{"compound": "gas-phase dissociation In(O)H⁺ → InO⁺ (as loosely held pieces) + H", "method": "ωB97M-V//ωB97X-D3(BJ)", "remark": "not checked against measurements", "dissociation energy at 0 K [eV]": 2.40}
{"compound": "gas-phase dissociation IrCp(N2)⁺ → IrCp + N2⁺", "method": "ωB97M-V//ωB97X-D3(BJ)", "remark": "not checked against measurements", "dissociation energy at 0 K [eV]": 10.76}